In4Ga2P3As3 in Pmm2, orthorhombic, keeping the In4Ga2P3Sb3 lattice by HSE06 -> calculated minimum direct band gap 0.240 eV
Li3CeBi2 in P-3m1, +1.5% biaxial strain in the (10-10) plane, other dimensions held by r2SCAN+SOC -> magnetization M 0.17 μ_B/atom
MgCdSi2P4 in I-4, tetragonal, under biaxial strain of +2.4% in the (001) plane by LDA -> strain-induced change in total energy 6.535 meV per atom, avg. in-plane stress (+ = tension) 2.038 GPa
KCaCO3F in P-6m2 by PBEsol -> heat of formation -2.50 eV/atom
Sc3Pd2Ag in P4/mmm, tetragonal by MACE-MPA-0 (machine-learned potential) -> lowest zone-center optical phonon frequency (negative if imaginary) 65.63 cm⁻¹
zinc hexafluorostannate in P312, trigonal by DD-RSH-CAM -> calculated minimum direct band gap 10.84 eV
TaZrC in P3m1, trigonal, keeping the HfZrC lattice by PBEsol -> electronic density of states near the Fermi level (within about 0.2 eV) 1.158 states/eV per atom, Fermi velocity averaged over the Fermi surface 2.357 10⁵ m/s, unscreened plasma energy averaged over polarisation directions 3.974 eV, intraband plasma frequency ωp (E ∥ ab) 3.925 eV, intraband plasma energy for polarisation parallel to the c axis 4.071 eV, orientation-averaged ρλ product 8.464 10⁻¹⁶ Ω m²
Ta5Pt in Cmmm, orthorhombic by PBEsol -> heat of formation -0.24 eV/atom
InScGaAl2N5 in Cm, monoclinic by PBEsol -> GH 72.85 GPa, Young's modulus E in the Hill approximation 191.3 GPa, max. Γ phonon freq. (computed cell) 726.5 cm⁻¹, ΔH_mix relative to InGa2Al2N5 (Imm2) and InSc2Al2N5 (Imm2) 13.34 meV per atom, isotropic Poisson ratio (VRH) 0.313, vL (polycrystal) 7.477 km/s
ordered In0.2Ga0.8Sb in R3m, rhombohedral, under biaxial strain of +1.2% in the (0001) plane by PBEsol (remark: without LO-TO splitting) -> highest phonon wavenumber at q = 0 (without LO–TO splitting) 211 cm⁻¹
ScCuSi in P63/mmc, -1.6% biaxial strain in the (0001) plane by PBEsol (remark: without LO-TO splitting) -> highest phonon wavenumber at q = 0 (without LO–TO splitting) 389 cm⁻¹
Sc3Ti3In2 in Amm2, orthorhombic by r2SCAN -> magnetization M 0.77 μ_B/atom